r2SCAN gives SnLaAg [I4/mmm] a resistivity from phonons at 300 K (in the basal plane) of 164.8 μΩ cm, a resistivity from phonons at 300 K (along c) of 136.7 μΩ cm, an electron-phonon coupling constant λ of 1.650 and an electrons' mean free path at 300 K of 1.557 nm.